Simulation summary

B2GP-PLYP-D3(BJ)//ωB97X-D3(BJ) predicts that gaseous TeH(SiMe3) (name: hydrido(trimethylsilyl)tellurium) (remark: not checked against measurements; the ion is at best metastable) has an adiabatic EA of -0.26 eV and an anion vertical electron detachment energy (VEDE) of 1.37 eV.
transition-state theory on r2SCAN+rVV10 gives the reaction [C2H3O2]* + HfCp2Cl2 → Cl* + [C2H3O2]Hf(C5H5)2Cl* (HfCp2Cl2 = dichlorobis(cyclopentadienyl)hafnium) at a full inhibitor layer of acetic acid (bound by AcOH + OH* → C2H3O2* + H2O; 6.7 per nm²), less one molecule per cell, on amorphous HfO2 surface with an OH density of 6.7 nm⁻² (surface cell area 1.19 nm², p = 10 Pa) (remark: not checked against measurements; an unconfirmed saddle; one patch of a glass that a learned potential made; the product can fall back, so it assumes a further step that takes 1 s; with estimated vibrations) a common logarithm of the net per-site reaction rate in s⁻¹ at 150 °C, competition from other reactions ignored of -16.8, a common logarithm of the net per-site reaction rate in s⁻¹ at 250 °C, competition from other reactions ignored of -16.2 and a common logarithm of the net per-site reaction rate in s⁻¹ at 350 °C, competition from other reactions ignored of -15.7.
HISS gives a Si dangling bond (backed by two Ge and one O) with added H near the interface of HfO2/SiO2 on Si0.75Ge0.25(001) strained to Si (0.4 Å into the Si0.75Ge0.25 from interface 4, the lower (001) face of Si0.75Ge0.25 against SiO2) (remark: one site in one model; shallow levels aren't counted; a lower structure may be missing) a stable charge state across the Si0.75Ge0.25 band gap of 0.00 e.
ωB97M(2)//PBE0-D3(BJ) gives the gas-phase reaction Mo(NMe2)6 → MoH(NMe2)5 + MeN=CH2 (remark: not checked against measurements) a heat of reaction at 298 K (ΔH, negative if exothermic) of 182.8 kJ mol⁻¹.
HSE06 + Boltzmann transport with a constant mean free path gives Lu3Os (#62) (r²SCAN geometry, c < a < b setting) (remark: not checked against measurements) a transverse orbital magnetoresistance Δρ/ρ at Bλ = 100 T nm (averaged over three axes) of 3.9 %, a transverse orbital magnetoresistance Δρ/ρ at Bλ = 1000 T nm (averaged over three axes) of 95 %, a three-axis-averaged longitudinal orbital magnetoresistance at Bλ = 100 T·nm of 2.1 % and a three-axis-averaged longitudinal orbital magnetoresistance at Bλ = 1000 T·nm of 43 %.
ωB97M-V/SMD//B3LYP-D4 with 12 explicit outer waters plus a DLPNO-CCSD(T) correction found without them predicts that the equilibrium in water between reactants [VO2(H2O)4]⁺ + H3PO4 and products [VO2(H3PO4)(H2O)3]⁺ + H2O (ligand, in any protonation state: phosphate) (remark: not checked against measurements, and ωB97M-V/SMD's mean absolute error on binding constants is 1.8 log units; a species often fell apart among outer waters) has a logarithmic equilibrium constant log K at 25 °C of -4.5.
HSE06 (relaxed in HSE06) predicts that the nitrogen-on-oxygen substitutional defect in InGaZnO4 (amorphous) (at an O site originally bonded to Ga at 1.93 Å, Zn at 1.95 Å, Ga at 1.97 Å) (remark: a learned potential made the glass; not checked against measurements, and a related check on crystals missed; one site in one model) has a (0/-) CTL below the CBM of 0.35 eV and a (0/-) CTL above the VBM of 2.38 eV.
r2SCAN predicts that Na-Al co-doped wurtzite ZnO with 16.7% Na and 16.7% Al on the cation sites (fully relaxed, single Zn32Na8Al8O48 SQS) (remark: not checked against measurements) has a static relative permittivity ε_r normal to c at constant strain of 8.45 and an ε_∥(0) for E ∥ c at fixed strain of 9.19.
HSE06 on r2SCAN+rVV10 geometries gives Pb-doped polar orthorhombic Hf0.5Zr0.5O2 (Pca2₁) with Pb on 6.25% of cation sites and charge-compensating vacancies on 3.12% of O sites (σ = 0, Hf15Zr15Pb2O62 SQS (one configuration), homogeneous P reversal through P4_2/nmc) (remark: not checked against measurements; the tetragonal structure is distorted; the reversed state isn't stable) a barrier to reach the tetragonal phase of 39.8 meV per formula unit.
r2SCAN-D4//ωB97X-D3(BJ) gives the unimolecular decomposition of WH2F3(g) to WHF3(g) and H(g) (remark: not checked against measurements) a bond dissociation energy (BDE) at 0 K of 2.26 eV.
PBE0-D3(BJ)//ωB97X-D3(BJ) gives the gas-phase dissociative electron attachment e⁻ + ScCl2(NEtMe) → ScCl2 + NEtMe⁻ (remark: not checked against measurements) a thermodynamic threshold energy at 0 K of 3.35 eV.
r2SCAN on r2SCAN+rVV10 geometries predicts that a surface Ni atom (bonded to 5 Si, and to N of the adsorbate; 1.7 Å below the adsorbate-free surface's top heavy atom) beside reacted NO (split into N (on Ni and Si) and O (on Si)) on bare NiSi(010), in the setting Pnma, whose b is the shortest axis (coverage 0.89 per nm²) (remark: the thin slab distorts; the surface is metastable, as it has a lower form; other products may be lower) has an initial-state Bader charge of Ni (no core hole) of -0.46 e and a Bader charge of Ni with the core hole (hole charge included) of -0.05 e.
RPBE on rescaled rev-vdW-DF2 geometries gives outward diffusion of N at the Cu(111) surface (2.0 N atoms/nm², from its most stable site 2.15 to 4.3 Å deep to that up to 2.15 Å deep) an energy barrier for the entire pathway, neglecting zero-point vibrational energy of 1.28 eV.
r2SCAN predicts that Pt(111)/m-HfO2(010)/Pt(111) stack with an interstitial N (distance to the outermost electrode plane 1.2 Å, interface 1, sheet density 9.4×10¹³ cm⁻²) (remark: one site in one model; only its sign was checked against measurements) has a change in electron barrier height, ΔΦ_B,n (positive = higher EWF) of 0.03 eV.
r2SCAN+rVV10 predicts that CF2 adsorbed on bare MgO(100) (coverage 0.71 per nm², reacted: split into CO (with O from the surface, on Mg) and 2 × F (on Mg), 2 C-F bonds opened) (remark: not checked against measurements; other products may be lower) has a reactive adsorption energy E_ads vs. gas-phase adsorbate (more negative = stronger binding) of -3.83 eV.
ωB97M-V//ωB97X-D3(BJ) gives the gas-phase dissociation H2O2⁻ (rearranged) → OH⁻ + OH (parent molecule: hydrogen peroxide) (remark: not checked against measurements) a fragmentation energy at 0 K of 1.50 eV.
rev-vdW-DF2 gives breakdown of CH3N(CH2)CH2CHN(CH2)CH3 already adsorbed on Co/Si-terminated CoSi(100) into CH3NCH2CHN(CH2)CH3* and CH2* (remark: this method missed its lab check) an E_a from the adsorbed reactant of 1.12 eV.
scalar-relativistic PBE0 gives an isolated system of one neutral phosphorus atom and one neutral argon atom (lowest state found, referenced to the free atoms) (remark: not checked against measurements) an interatomic potential at 0.45 Å of 902.6 eV, an interatomic potential at 0.5 Å of 673.4 eV, an interatomic potential at 0.6 Å of 404.4 eV, an interatomic potential at 0.7 Å of 263.6 eV, an interatomic potential at 0.8 Å of 180.8 eV and an interatomic potential at 0.9 Å of 124.2 eV.
ωB97X-D3(BJ) gives gaseous SbOF⁺ (doublet, cation of: fluorooxoantimony) a ZPE correction of 0.102 eV.
HSE06 on r2SCAN geometries gives an O atom (neighbours Ga at 1.89 Å (which has 5 O), In at 2.13 Å (5 O), In at 2.21 Å (6 O); 2.94 Å from the defect) at an O vacancy (charge +1; the missing O was bonded to 3 In and 1 Ga; nearest metals Ga at 1.8 Å, In at 2.3 Å, In at 2.6 Å, In at 2.7 Å and Ga at 3.6 Å) in amorphous ternary oxide containing indium and gallium in a mole ratio of 1 to 1 (remark: a learned potential made the glass; this form is never the stable one in HSE06) a s contribution to the local spin moment in the PAW sphere of 0.006 electrons and a p component of the local spin magnetization in the PAW sphere of 0.047 electrons.
r2SCAN+rVV10 gives HfO2:(Ta,N) in the polar Pca2₁ phase, 12.5% cation-site Ta and 6.25% anion-site N (fully relaxed, single Hf28Ta4O60N4 SQS) (remark: not checked against measurements) a bulk modulus (Voigt–Reuss–Hill average) of 234 GPa and a Hill average of the shear modulus, μ_H of 122 GPa.
RPBE gives Co substituting for Rh at the Σ3 (111)[1-10] symmetric tilt grain boundary in CsCl-type RhAl (one solute atom per 0.61 nm²) (remark: not checked against measurements) a segregation energy at the most stable site, relative to a substitutional site in bulk RhAl (negative = favorable segregation) of 0.09 eV.
optB88-vdW//rev-vdW-DF2 predicts that Al(C2H5)3Cl(ads) → Al(C2H5)2Cl(ads) + C2H5(ads) on Al3Ti(110) with Al termination (remark: the same calculation in rev-vdW-DF2 missed its lab check; an earlier saddle may be higher; only an estimate, as no saddle converged; further bonds break past the saddle) has an E_a from the adsorbed reactant of 0.26 eV.
LAK gives BaCu6As2 (P4/mmm) (r2SCAN structure) an average carrier speed at the Fermi level of 7.10 ×10⁵ m/s.